DFT results

We ran r²SCAN on orthorhombic KBa2SbO5 (Immm, #71) and found that its heat of formation is -2.31 eV per atom.
We ran PET-MAD-S 1.6 (machine-learned potential) on tetragonal Ta2W5 (I4/mmm, #139) and found that its heat of formation is -0.04 eV per atom.
We ran MS-B86bl on SbNbO4 (I41/a) and found that its heat of formation is -1.88 eV per atom.
We ran optB86b-vdW on rhombohedral In3Ga2As2Bi3 (R3m, #160) (remark: doubtful: it includes the strain energy of another functional's geometry) and found that its heat of formation is -0.01 eV per atom.